First-principles data

Mg_Si (site 2 of 4) in tetragonal CSi7 (No. 115) (1/28 substitution) was studied in r²SCAN (remark: doubtful), where its DOS within ~0.4 eV of E_F equals 0.111 states/eV per atom.
P substituting for C in Ge3C (P2/m) (25% P) was studied in PBE, where its DOS within ~0.4 eV of E_F equals 0.224 states/eV per atom.